{"compound": "BiSbTe3", "space_group": "P2/m", "system": "interstitial C, an ordered alloy, with the pure elements as reservoirs", "method": "r²SCAN+rVV10 with HSE06 band edges", "remark": "an unsure finite-size correction; a lower state may be missing; not checked against measurements", "formation energy ΔEf with the Fermi level at the center of the bandgap [eV]": 3.75, "ground-state defect charge for EF − EV = Eg/2 [e]": -2}